First-principles data

Formula & Symmetry & Case & Functional & Remark & Result \\
\hline
α-cristobalite SiO2(101) with 4.9 single silanols per nm² & - & band of the O-H stretch of weakly hydrogen-bonded OH bonded to Si (one mode per cell) at the reacting site before the step O-SiMe3* + ZnEt2 → O-ZnEt* + SiMe3Et (earlier: SiMe3(NMe2) binds at O-H and loses NMe2 as HNMe2), 1.6 nm² cell & DFT-PBEsol & such values missed their lab check in r2SCAN+rVV10 & harmonic wavenumber 3601 cm-1 \\
Si(100)-(2×1), with one NH2 and one H on each dimer, and every NH2 on the same side of the row & - & band of the Si-N stretch of NH2 bonded to Si (3 modes per cell) at the reacting site after the step N-H* + MoO2Cl2 → N-MoO2Cl* + HCl, 1.2 nm² cell & rev-vdW-DF2 & the product may have lower forms & harmonic wavenumber (intensity-weighted mean) 781 cm-1 \\
hydroxylated monoclinic HfO2(001), with 7.6 bridging OH per nm² & - & band of the O-H stretch of weakly hydrogen-bonded OH bonded to two Hf (one mode per cell) at the reacting site after the step O-H* + MoO2Cl2 → O-MoO2Cl* + HCl, 1.1 nm² cell & rev-vdW-DF2 & such values missed their lab check in r2SCAN+rVV10; the product may have lower forms & harmonic wavenumber 3602 cm-1 \\
bare Ir(111) & - & band of the skeletal bend at CH bonded to two C and Ir (mixed with the bend of IrH bonded to 9 Ir; the 3rd highest in wavenumber of 3 such; 2 modes per cell) at the reacting site before the step C5H5* + H* → CpH (earlier: CpH dissociates at a bond to H), 1.0 nm² cell & DFT-PBEsol & such values missed their lab check in r2SCAN+rVV10 & harmonic wavenumber (intensity-weighted mean) 424 cm-1 \\
4H-SiC(0001) with 1 ML of OH atop the surface Si atoms & - & gain peak (mostly the bend of OH bonded to Si) in the infrared difference spectrum (after less before, reacting groups only, field normal to the surface, 20 cm-1 line width) of the step O-H* + Hf(NMe2)4 → O-Hf(NMe2)3* + HNMe2, cell area 1.0 nm² & r²SCAN+rVV10 & an idealized termination; the product may have lower forms & harmonic wavenumber 1224 cm-1 \\
β-Si$_{3}$N$_{4}$(0001) with 6.0 NH$_{2}$/nm² and 6.0 NH/nm² & - & band of the rock of NH2 bonded to Hf (one mode per cell) at the reacting site after the step N-HfCl(NH2)2* + NH3 → N-Hf(NH2)3* + HCl (earlier: HfCl4 binds at N-H and loses Cl as HCl, then NH3 replaces the grafted group's Cl with NH2, releasing HCl (twice)), cell area 1.5 nm² & r²SCAN+rVV10 & such values missed their lab check in r2SCAN+rVV10; the product may have lower forms; less sure, as it couples to atoms that were held & harmonic wavenumber 635 cm-1 \\
hydroxylated α-Al$_{2}$O$_{3}$(0001) with a bridging OH density of 15.3 nm⁻² & - & gain peak (mostly the bend of OH bonded to three Al) in the infrared difference spectrum (after less before, reacting groups only, field normal to the surface, 20 cm-1 line width) of the step O-SiMe3* + AlMe3 → O-AlMe2* + SiMe4 (earlier: SiMe3(NMe2) binds at O-H and loses NMe2 as HNMe2), cell area 1.4 nm² & r²SCAN+rVV10 & such values missed their lab check in r2SCAN+rVV10; the product may have lower forms & harmonic wavenumber 1266 cm-1 \\
zinc-blende GaP & - & Be$_{Ga}$, charge -1, Td symmetry, local vibrational mode: the 2nd highest of 3, mostly of atoms other than the defect's Be, in a phonon gap & PBEsol at r²SCAN's lattice & its lab check passed, but had no case like this & harmonic wavenumber (64-site cell, one k-point) 310 cm-1 \\
zinc-blende GaAs & F-43m & O on As's site next to O on As's site, charge +2, C2v symmetry, local vibrational mode: the 5th highest of 6, shared by the defect's O and O & DFT-r2SCAN & - & harmonic wavenumber 304 cm-1; harmonic wavenumber (¹⁸O in place of ¹⁶O at both of the defect's O) 292 cm-1 \\
pristine Ru(0001) slab & - & band of the skeletal bend at CH bonded to two C, Pt and Ru (mixed with the bend of CH bonded to two C, Pt and Ru; the higher in wavenumber of 2 such; one mode per cell) at the reacting site after the step Pt(MeCp)Me3 → C9H15Pt* + H* (Pt(MeCp)Me3 dissociates at a C-H bond of the ring's methyl), cell area 1.0 nm² & rev-vdW-DF2 & such values missed their lab check in r2SCAN+rVV10; the product may have lower forms & harmonic wavenumber 862 cm-1 \\
monoclinic ZrO$_{2}$ & No. 14 & C$_{O}$–Ge$_{Zr}$, charge +4, at a 3-fold site of O, C1 symmetry, local vibrational mode: the 3rd highest of 3 & HSE06 at r²SCAN's lattice & its lab check passed, but had no case like this & harmonic wavenumber 899 cm-1 \\
amorphous InGaZnO$_{4}$ with a surface OH density of 6.9 nm⁻² & - & band of the bend of OH bonded to two Zn (one mode per cell) at the reacting site before the step O-H* + AlMe3 → O-AlMe2* + CH4, cell area 1.2 nm² & r²SCAN+rVV10 & such values missed their lab check in r2SCAN+rVV10; one small patch, and a learned potential made the glass & harmonic wavenumber 767 cm-1; harmonic wavenumber with D in place of H 567 cm-1 \\